Compound  Symmetry  Method  Result  lab value
Cu<sub>2</sub>ZnGe<sub>5</sub>P<sub>8</sub>  P-4  r²SCAN+rVV10  volumetric mass density 4.36 g/cm^3; ΔE vs. competing phases 12 meV per atom; cohesive energy 3.83 eV/atom  -
CaF2-type PtAl<sub>2</sub>  -  r²SCAN  volumetric mass density 8.06 g/cm^3; ΔE vs. competing phases -31 meV per atom; cohesive energy 5.26 eV/atom; electronic DOS g(E<sub>F</sub>) 0.38 per eV per atom  density 7.963 g/cm³ (X-ray)